Formula	Space group	Functional	Main component Vzz of the EFG tensor at Rb [×10²¹ V/m²]	ηQ(Rb)	Magnitude of the Rb quadrupole coupling constant [MHz]	Maximum rubidium nuclear quadrupole resonance (NQR) frequency [MHz]	Main component Vzz of the EFG tensor at Ba [×10²¹ V/m²]	ηQ(Ba)
RbBaUSe4	I4mm, #107	r2SCAN+rVV10	-0.95	0.00	3.06	1.53	-4.93	0.00